Calculated properties

formula; space group; case; method; remark; result
the reaction CH2CNHCH* → CH2CNHC* + H* on Rh(111); -; -; optB88-vdW//rev-vdW-DF2; the same calculation in rev-vdW-DF2 missed its lab check; transition-state energy relative to the adsorbed reactant 0.92 eV
clean (0001) facet of Co; -; "HfCl4 adsorbed on a full inhibitor layer of bis(dimethylamino)dimethylsilane (bound by SiMe2(NMe2)2 → SiC6H17N2* + ½ H2; 0.7 per nm²), 1.47 nm² cell, gas at 10 Pa"; transition-state theory on r2SCAN+rVV10; "not checked against measurements; with estimated vibrations"; log10 of the equilibrium fractional coverage by the intact molecule at 250 °C, ignoring reactions 0.0
C; Fd-3m; vacancy of C next to a vacancy of C, charge 0, spin 1, about C2 symmetry, nucleus: C with 4 C at 1.54 to 1.55 Å, 4.44 Å from the atom with the most spin, mean of 2 alike; HSE06 hybrid DFT; "the ground state is unsure; may be spin-contaminated"; "¹³C Fermi contact term a 13.5 MHz; dipolar ¹³C hyperfine coupling constant T (A∥ = a_iso + 2T) 2.00 MHz; Voronoi spin population of the atom 0.031 electrons; s-orbital spin population in the atom's PAW sphere 0.004 electrons; atomic p spin population ρp (PAW sphere) 0.020 electrons"
zinc-blende SiGe; F-43m; interstitial F, an ordered alloy, charge 0, spin 1/2, about Cs symmetry, nucleus: Ge with 1 F at 2.20 Å and 3 Si at 2.36 Å, with the most spin; r2SCAN on HSE06 geometries; this charge is never the stable one; Voronoi spin population of the atom 0.291 electrons
amorphous InGaZnO4 with a low mass density of 5.24 g cm⁻³; -; "Zn atom (neighbours O at 1.85, 1.85 and 2.06 Å; nearest metal Zn at 3.15 Å; 3.97 Å from the defect) at interstitial H (charge +1; as a hydroxyl; nearest metals Zn at 2.7 Å, Zn at 2.7 Å, Zn at 2.7 Å, Zn at 3.5 Å and In at 3.8 Å)"; r2SCAN ΔSCF; "not checked against measurements; a learned potential made the glass; without the cell's charged background, about 0.2 eV higher per unit of positive charge"; XPS chemical shift ΔEb of the Zn 2p level relative to its mean in the defect-free film 0.37 eV
SiH4(a) → SiH3(a) + H(a) on the Mo(110) surface with a preadsorbed bromine density of 6.2 atoms/nm²; -; 1.12 nm² cell; rev-vdW-DF2; "this method missed its lab check on clean surfaces' barriers; an adsorbed state may be short-lived"; reverse Ea relative to isolated adsorbed products 0.85 eV
reaction of adsorbed HCl with adsorbed O to give adsorbed OH and adsorbed Cl on the (111) surface of Al3Sc terminated by both Al and Sc; -; -; RPBE//rev-vdW-DF2; -; transition-state energy relative to the separately adsorbed reactants 0.16 eV
α-Al2O3; -; Br incorporated on the O sublattice (Br(O)), net spin 0 μB at charge +5 and 1 μB at charge +4; DD-r2SCAN; "it has rearranged away from the named sites; one charge is never the lowest (negative U); an unsure charge correction; such barriers missed their lab check, and real ones can be far lower"; "hole capture barrier Eb (classical, CCD, initial charge state q = +4) 0.03 eV; Marcus barrier for hole capture in charge state +4 0.02 eV"
unsaturated bond on a Ge atom bonded to three O atoms, close to the interface of GeO2 on Ge(001); -; 3.7 Å into the amorphous GeO2 from interface 2, total charge +1, reaction: Ge-H + H on an anion → bare Ge + H2; r2SCAN meta-GGA; "one path at one site in one model; not checked against measurements"; forward activation energy 1.37 eV
otherwise hydrogen-terminated germanium (001)-2×1 surface in which the first atom shares its dimer with one phosphorus atom; -; reaction Cl* + H* → HCl(g) (recombinative desorption) at neighbouring atoms of two dimers in one row (Ge-Cl and Ge-H), no H on P, 2.56 nm² cell; r2SCAN+rVV10; not checked against measurements; "reaction energy with products at infinite separation 2.25 eV; reaction energy to the adsorbed products, before desorption 1.88 eV; energy needed to release the adsorbed product into the gas phase 0.37 eV"
amorphous oxide with a metal composition of In:Ga:Zn = 1:3:2; -; O atom (bonded to 1 In, 1 Ga and 1 Zn at 1.83 to 2.13 Å), defect-free, quenched sample 7; LAK on r2SCAN geometries; "such values missed their lab check; a learned potential made the glass"; ¹⁷O quadrupole coupling constant (C_Q) 4.34 MHz
freestanding monolayer 2H-WSe2 with CH at the Se site; -; -; rev-vdW-DF2; "a shallow level, mostly set by the cell's size; depends on the cell's size; such values missed their lab check"; "(0/-) acceptor level above the valence band 0.42 eV; (0/-) acceptor level below the conduction band 1.18 eV; charge-state transition energy E(0/-1) on the absolute vacuum scale -4.90 eV"
Si(111), with one OH on each top Si atom; -; reaction O-H* + MoO2Cl2 → O-MoO2Cl* + HCl (first ligand exchange), 1.15 nm² cell; HSE06-D3(BJ)//r2SCAN+rVV10 with a ωB97M-V cluster correction; r2SCAN+rVV10 missed its lab check on barriers; "Ea (relative to the adsorbed state) 0.98 eV; ΔETS with reactants at infinite separation as reference -0.07 eV; activation energy of the reverse reaction starting from the adsorbed products 0.83 eV; overall reaction barrier, maximum energy rise from any state to a subsequent state, including product desorption 0.98 eV"
gas-phase dissociation Nb(NtBu)(OH)3⁻ → Nb(OH)3 + NtBu⁻; -; -; ωB97M-V//ωB97X-D3(BJ); "not checked against measurements; far from the other functionals; a ground state's spin is unsure"; fragmentation energy at 0 K 5.24 eV
vacuum-separated ZrO2 (110) slab containing 8 cation layers and constructed from the monoclinic structure (space group P21/c); -; with 5 H2O taken up on each face per 39 Å² cell; r2SCAN on r2SCAN+rVV10 geometries; "not checked against measurements; some molecules are loosely bound and turn easily; sensitive to the arrangement of H"; absolute difference in E_vac between the top and bottom surfaces 0.00 eV
wurtzite GaN; P63mc; Be on Ga's site, charge -1, no free-carrier scattering, 1e20 defects/cm³; HSE06 (partly with r2SCAN force constants) + T-matrix and Boltzmann transport; "the same calculation in r2SCAN missed its lab check on dopants that give free carriers; the defect's scattering is probably a little low"; "κ_lat perpendicular to c at 300 K 164 W/(m K); lattice thermal conductivity along the c axis at 300 K 157 W/(m K)"
baddeleyite-type HfO2; -; Ta incorporated on the Hf sublattice (Ta(Hf)), net spin 0 μB at charge +1 and 1 μB at charge 0; r2SCAN meta-GGA; "from an extrapolated curve; such values missed their lab check"; "structural relaxation energy of the q = 0 state from the atomic positions of the q = +1 state 0.72 eV; S (q = 0, from the q = +1 geometry) 13"
reaction of the HF2⁻ anion with Si(OH)F2–OSiH3 (model compound for SiO2) that cleaves the Si–O linkage in water; -; 2 further explicit waters, etchant at 1 mol/L, associative path; ωB97M-V/SMD//B3LYP-D4; this method missed its lab check; "electronic energy of INT3 (adduct) relative to the separated reactants -77.7 kJ mol⁻¹; electronic energy of TS4 (Si–O bond cleavage) relative to the separated reactants -67.6 kJ mol⁻¹; electronic energy ΔE of the product complex referenced to the free reactants -83.2 kJ mol⁻¹"
α-cristobalite SiO2(101) surface with a single-silanol density of 4.9 nm⁻²; -; "reaction O-Sn(NMe2)3* + OH → O-Sn(NMe2)2(OH)* + NMe2 (ligand's substitution by a radical; following O-H* + Sn(NMe2)4 → O-Sn(NMe2)3* + HNMe2; the grafted Sn is bonded to one O of the surface), 1.63 nm² cell"; ωB97M-V//r2SCAN+rVV10; "not checked against measurements; the saddle may be that of another motion"; "ΔETS with reactants at infinite separation as reference -1.70 eV; activation energy of the reverse reaction starting from the adsorbed products 0.13 eV"
fluorine replacing one titanium atom 4.5 Å below the silicon-terminated (021) face of C49-TiSi2; -; axes a < c < b, F relaxes off the site; rev-vdW-DF2; the real surface would probably be partly covered by its own adatoms; "Δz of F from the topmost clean-surface atoms (positive outward) -3.80 Å; off-site displacement of F 1.06 Å; closest fluorine–silicon contact distance 1.77 Å; net Bader charge of F -0.93 e; maximum host-atom displacement 0.65 Å"
4H-SiC; -; O-vacancy pair (O(C)–v(Si)), in its lowest form at each charge; HSE06 hybrid DFT; not checked against measurements; "hydrostatic strain-induced shift in formation energy for charge state q = 0 at ΔV/V = -1.5% -23 meV; hydrostatic strain-induced shift in formation energy for charge state q = 0 at ΔV/V = +1.5% 8 meV; formation enthalpy change of the defect in charge state 0 with -2% equibiaxial strain in the (001) plane -36 meV; formation enthalpy change of the defect in charge state 0 with +2% equibiaxial strain in the (001) plane -115 meV; formation energy at -1% strain under [100] uniaxial stress relative to the unstrained crystal, charge state 0, energetically most favourable orientation -57 meV; formation energy at +1% strain under [100] uniaxial stress relative to the unstrained crystal, charge state 0, energetically most favourable orientation -43 meV"
reaction Pt(MeCp)(CH3)3(g) + SiH3CH3(g) → PtSi(s) + cyclo[C(CH2)CHCHCHCH](g) + 2 C2H4(g) + 4 H2(g); -; -; optB88-vdW//rev-vdW-DF2; this method missed its lab check, putting depositions too far uphill; "ZPE-uncorrected reaction energy (electronic energies only) 1.06 eV; ΔrG at 200 °C, pi = 1 bar for every gas -2.48 eV; ΔrG at 300 °C, pi = 1 bar for every gas -3.08 eV; ΔrG at 400 °C, pi = 1 bar for every gas -3.68 eV"
gaseous RuMeCl⁺; -; quartet, cation of: chloro(methyl)ruthenium; ωB97X-D3(BJ); -; "Hirshfeld charge of the ruthenium atom 0.84 e; Hirshfeld partial charge on the methyl (Me) ligand 0.13 e; Hirshfeld charge of the chlorine atom 0.02 e; Hirshfeld spin population on the Ru atom 2.63; Hirshfeld spin population on the methyl ligand -0.02; Hirshfeld spin population on the Cl atom 0.39"
amorphous In-Ga-Zn oxide (In:Ga:Zn = 2:1:1); -; "Zn atom (bonded to 4 O; 2.25 Å from the defect) at interstitial H (charge +1; as a hydroxyl; nearest metals Zn at 2.3 Å, Zn at 2.3 Å, In at 2.6 Å, Ga at 2.8 Å and In at 3.0 Å)"; LAK on r2SCAN geometries; "such values missed their lab check; a learned potential made the glass"; zinc-67 quadrupolar coupling C_Q -8.7 MHz
adlayer of atomic Si on Ni/Si-terminated NiSi(010) (axes b < a < c); -; 1.16 nm² cell; rev-vdW-DF2; not checked against measurements; "ΔEf per adsorbate at 0.9 nm^-2 vs. SiH4(g) and H2(g), mean -0.50 eV; ΔEf per adsorbate at 3.5 nm^-2 vs. SiH4(g) and H2(g), mean -0.49 eV; ΔEf per adsorbate at 6.9 nm^-2 vs. SiH4(g) and H2(g), mean -0.50 eV; ΔEf per adsorbate at 13.9 nm^-2 vs. SiH4(g) and H2(g), mean -0.36 eV"
reaction [Pb(H2O)6]²⁺ + HO2⁻ ⇌ [Pb(HO2)(H2O)4]⁺ + 2 H2O in aqueous solution; -; ligand, in any protonation state: peroxide; ωB97M-V/C-PCM//B3LYP-D4 with no outer waters; the same calculation in ωB97M-V/SMD missed its lab check; log K for binding at 25 °C 19.9
W-for-Ta substitution in amorphous TaN; -; mean over sites; RPBE on r2SCAN geometries; "not checked against measurements; a learned potential made the glass; some hops don't start from their lowest state; sites were chosen for an easy hop of the host's atom"; Em into a neighbouring V_Ta 1.37 eV
amorphous oxide with a metal composition of In:Ga:Zn = 10:1:1; -; "O atom (neighbours In at 2.08 Å (which has 6 O), In at 2.18 Å (6 O), In at 2.26 Å (6 O), In at 2.63 Å (5 O); 2.6 Å from the defect) at an O vacancy (charge 0; the missing O was bonded to 2 In and 1 Zn; nearest metals In at 1.7 Å, In at 1.9 Å, Zn at 2.1 Å, In at 3.4 Å and In at 3.5 Å)"; r2SCAN with half a core hole; "such values missed their lab check; a learned potential made the glass; it may ionize in a larger cell"; "change in oxygen K-edge X-ray absorption onset energy from that of the same atom without the defect -0.35 eV; change in oxygen K-edge X-ray absorption centroid energy from that of the same atom without the defect -0.22 eV"
AlRu; Pm-3m, #221; N trapped at a vacancy of Al; r2SCAN+rVV10 on rescaled r2SCAN geometries; "not checked against measurements; the lone vacancy reconstructs, with one Ru atom moved from its own site to a site of Al"; "base-10 logarithm of the number of vacancies per host atom needed to bind half of the nitrogen atoms at 100 °C -7.2; base-10 logarithm of the number of vacancies per host atom needed to bind half of the nitrogen atoms at 400 °C -4.1; base-10 logarithm of the number of vacancies per host atom needed to bind half of the nitrogen atoms at 800 °C -2.7"
reaction Ru(C6H6)(tmm)* → Ru(cyclo[CCHCHCHCHCH])(tmm)* + H* on Ru(0001); -; tmm: trimethylenemethane; r2SCAN+rVV10//rev-vdW-DF2; the same calculation in rev-vdW-DF2 missed its lab check; "transition-state energy relative to the adsorbed reactant 0.69 eV; transition-state energy relative to the gas-phase reactant -1.40 eV"
MoNiP; P-62m; r2SCAN structure; r2SCAN + Boltzmann transport with a constant relaxation time; this method missed its lab check on Hall coefficients for a constant mean free path; "normal Hall coefficient at 295 K (low field along a, negative for n-type conduction) -9.87 ×10⁻¹⁰ m³/C; low-field ordinary RH (295 K, H ∥ c) -10.0 ×10⁻¹⁰ m³/C; ordinary ⟨RH⟩ (295 K, B → 0, orientation average) -9.92 ×10⁻¹⁰ m³/C"
AlRh; Pm-3m, #221; free-standing 0.44 nm diameter [111] nanowire, 6 atoms per repeat, as Al3Rh3, 300 K, current along the wire; PBEsol on rescaled r2SCAN geometries; "not checked against measurements; its moments gain little, and may vanish with more k-points"; "ballistic conductance at -0.2 eV relative to the Fermi level 1.39 G₀; ballistic conductance at -0.1 eV relative to the Fermi level 1.73 G₀; ballistic conductance at +0.1 eV relative to the Fermi level 2.08 G₀; ballistic conductance at +0.2 eV relative to the Fermi level 2.00 G₀"